First-principles data

Q: What does r²SCAN ΔSCF give for an In atom (with a share of the trapped electrons; neighbours O at 2.15, 2.18, 2.31 and 2.35 Å; nearest metal Zn at 2.64 Å; 2.8 Å from the defect) at interstitial H (charge -1; as a hydroxyl; nearest metals Ga at 2.5 Å, In at 2.8 Å, Zn at 3.1 Å, Ga at 3.2 Å and Zn at 5.4 Å) in low-density amorphous structure of InGaZnO4 at 5.24 grams per cubic centimetre (remark: not checked against measurements; a learned potential made the glass; it may ionize in a larger cell; metals trap two of the electrons, and in HSE06 such forms are almost never as stable as charge +1; includes a lasting rearrangement of the glass; without the cell's charged background, about 0.2 eV higher per unit of positive charge)?
A: The In 3d XPS binding energy shift vs. the mean over In atoms in the defect-free film is -0.42 eV.

Q: What does HSE06 ΔSCF on r²SCAN geometries give for an In atom (neighbours O at 2.09, 2.16, 2.17, 2.24 and 2.33 Å; H at 1.88 Å; nearest metal Ga at 3.07 Å; 1.88 Å from the defect) at interstitial H (charge -1; as H on metal; nearest metals In at 1.9 Å, In at 1.9 Å, In at 2.9 Å, Zn at 3.3 Å and Ga at 3.4 Å) in amorphous In-Ga-Zn-O (In:Ga:Zn = 2:1:1) (remark: not checked against measurements; a learned potential made the glass; usually not the lowest form at this charge; without the cell's charged background, about 0.2 eV higher per unit of positive charge)?
A: The In 3d XPS binding energy shift vs. the mean over In atoms in the defect-free film is -0.29 eV.

Q: What does r²SCAN ΔSCF give for an In atom (with a share of the trapped electrons; neighbours O at 2.13, 2.18, 2.22 and 2.25 Å; nearest metal Ga at 2.86 Å; 1.76 Å from the defect) at an O vacancy (charge 0; the missing O was bonded to 1 In, 1 Ga and 1 Zn; nearest metals Ga at 1.4 Å, In at 1.8 Å, Zn at 2.4 Å, Zn at 3.2 Å and Zn at 3.3 Å) in amorphous In-Ga-Zn-O (In:Ga:Zn = 1:1:2) (remark: not checked against measurements; a learned potential made the glass)?
A: The In 3d XPS binding energy shift vs. the mean over In atoms in the defect-free film is -0.11 eV.

Task: estimate the HSE06 ΔSCF on r²SCAN geometries result for an In atom (with a share of the trapped electrons; neighbours O at 2.10, 2.16, 2.23 and 2.34 Å; nearest metal In at 2.74 Å; 4.59 Å from the defect) at interstitial H (charge -1; as a hydroxyl; nearest metals Ga at 2.5 Å, In at 2.6 Å, In at 2.7 Å, Ga at 2.8 Å and In at 3.1 Å) in amorphous In-Ga-Zn-O (In:Ga:Zn = 4:1:1) (remark: not checked against measurements; a learned potential made the glass; metals trap two of the electrons, and in HSE06 such forms are almost never as stable as charge +1; includes a lasting rearrangement of the glass; without the cell's charged background, about 0.2 eV higher per unit of positive charge).
Answer: In 3d XPS binding energy shift vs. the mean over In atoms in the defect-free film -0.35 eV

Q: What does r²SCAN ΔSCF give for an In atom (with a share of the trapped electrons; neighbours O at 2.20, 2.24 and 2.30 Å; nearest metal In at 2.89 Å; 1.87 Å from the defect) at an O vacancy (charge 0; the missing O was bonded to 4 In; nearest metals In at 1.9 Å, In at 2.1 Å, In at 2.3 Å, In at 3.0 Å and Ga at 3.2 Å) in a-InGaO (In:Ga = 3:1) (remark: not checked against measurements; a learned potential made the glass; it may ionize in a larger cell)?
A: The In 3d XPS binding energy shift vs. the mean over In atoms in the defect-free film is -0.52 eV.

Q: What does LAK ΔSCF on r²SCAN geometries give for an In atom (with a share of the trapped electrons; neighbours O at 2.12, 2.12, 2.14 and 2.20 Å; nearest metal In at 3.04 Å; 2.75 Å from the defect) at interstitial H (charge -1; as a hydroxyl; nearest metals In at 2.6 Å, In at 2.7 Å, In at 2.8 Å, In at 2.9 Å and In at 2.9 Å) in amorphous In2O3 (remark: not checked against measurements; a learned potential made the glass; it may ionize in a larger cell; metals trap two of the electrons, and in HSE06 such forms are almost never as stable as charge +1; includes a lasting rearrangement of the glass; without the cell's charged background, about 0.2 eV higher per unit of positive charge)?
A: The In 3d XPS binding energy shift vs. the mean over In atoms in the defect-free film is -0.46 eV.

Task: estimate the r²SCAN ΔSCF result for a metal with a share of the trapped electrons at interstitial H (charge -1; with two electrons trapped on metals) in amorphous In-Ga-Zn oxide (In:Ga:Zn = 2:3:1) (remark: not checked against measurements; a learned potential made the glass; without the cell's charged background, about 0.2 eV higher per unit of positive charge; most sites may ionize in a larger cell; some sites include a lasting rearrangement of the glass; most sites are probably less stable than at charge +1).
Answer: avg. ΔBE(In 3d) (7 In sites, vs. mean In BE of the defect-free film) -0.56 eV, lowest shift in In 3d core-electron binding energy (ΔCEBE) among 7 indium sites, measured from the indium mean in the defect-free film -1.16 eV and In 3d BE shift vs. the defect-free film's In mean (highest of 7 sites occupied by In) -0.35 eV

Q: What does PBEsol ΔSCF on HSE06 geometries give for an In atom (bonded to 5 O at 2.06 to 2.36 Å; 6.0 Å into the amorphous InGa3Zn2O8 from the interface) in a stack of a-HfO2-coated a-InGa3Zn2O8 (remark: atoms' shifts narrowly missed their lab check; one small model of the interface)?
A: The In 3d CLS vs. mean BE inside a-InGa3Zn2O8 is 0.19 eV, the In 3d XPS shift (initial-state part, referenced to the average peak position inside the amorphous InGa3Zn2O8 film) is 0.21 eV and the total minus initial-state In 3d core-level shift (both relative to the mean line inside the amorphous InGa3Zn2O8) is -0.02 eV.

Q: What does r²SCAN ΔSCF give for an In atom (with a share of the trapped electrons; neighbours O at 2.09, 2.12 and 2.24 Å; nearest metal In at 2.98 Å; 1.62 Å from the defect) at an O vacancy (charge 0; the missing O was bonded to 2 In, 1 Ga and 1 Zn; nearest metals In at 1.6 Å, In at 2.0 Å, Zn at 2.5 Å, Ga at 2.8 Å and Zn at 3.6 Å) in amorphous In-Ga-Zn-O (In:Ga:Zn = 5:1:3) (remark: not checked against measurements; a learned potential made the glass)?
A: The In 3d XPS binding energy shift vs. the mean over In atoms in the defect-free film is -0.56 eV.

Task: estimate the r²SCAN ΔSCF result for an In atom (neighbours O at 2.14, 2.16, 2.17, 2.26 and 2.29 Å; H at 1.88 Å; nearest metal Zn at 3.18 Å; 1.88 Å from the defect) at an O vacancy holding two H (charge 0; as two H on metals; the missing O was bonded to 2 In and 1 Ga; nearest metals Ga at 1.8 Å, In at 2.1 Å, In at 2.4 Å, Ga at 3.4 Å and Zn at 3.5 Å) in amorphous In-Ga-Zn oxide (In:Ga:Zn = 3:1:2) (remark: not checked against measurements; a learned potential made the glass).
Answer: In 3d XPS binding energy shift vs. the mean over In atoms in the defect-free film -0.19 eV

Task: estimate the HSE06 ΔSCF on r²SCAN geometries result for an In atom (with a share of the trapped electrons; neighbours O at 2.17, 2.18, 2.19, 2.49 and 2.53 Å; nearest metal Zn at 2.98 Å; 1.95 Å from the defect) at an O vacancy (charge 0; the missing O was bonded to 2 In and 2 Zn; nearest metals Zn at 1.6 Å, In at 2.0 Å, Zn at 2.1 Å, In at 2.3 Å and Zn at 3.4 Å) in a-InZnO (In:Zn = 1:1) (remark: not checked against measurements; a learned potential made the glass; it may ionize in a larger cell).
Answer: In 3d XPS binding energy shift vs. the mean over In atoms in the defect-free film -0.13 eV

Q: What does HSE06 ΔSCF on r²SCAN geometries give for an In atom (with a share of the trapped electrons; neighbours O at 2.10, 2.14, 2.16 and 2.47 Å; nearest metal Ga at 2.65 Å; 2.58 Å from the defect) at interstitial H (charge -1; as a hydroxyl; nearest metals Zn at 2.3 Å, In at 2.5 Å, Zn at 2.5 Å, In at 2.6 Å and Ga at 2.7 Å) in amorphous In-Ga-Zn-O (In:Ga:Zn = 2:1:2) (remark: not checked against measurements; a learned potential made the glass; it may ionize in a larger cell; metals trap two of the electrons, and in HSE06 such forms are almost never as stable as charge +1; includes a lasting rearrangement of the glass; without the cell's charged background, about 0.2 eV higher per unit of positive charge)?
A: The In 3d XPS binding energy shift vs. the mean over In atoms in the defect-free film is -1.01 eV.

Task: estimate the r²SCAN ΔSCF result for an In atom (with a share of the trapped electrons; neighbours O at 2.20, 2.21, 2.24, 2.40 and 2.54 Å; nearest metal Ga at 2.70 Å; 1.65 Å from the defect) at an O vacancy (charge 0; the missing O was bonded to 1 In and 2 Ga; nearest metals Ga at 1.6 Å, In at 1.6 Å, Ga at 2.7 Å, Ga at 3.0 Å and In at 3.2 Å) in a-InGaO (In:Ga = 1:1) (remark: not checked against measurements; a learned potential made the glass).
Answer: In 3d XPS binding energy shift vs. the mean over In atoms in the defect-free film -0.42 eV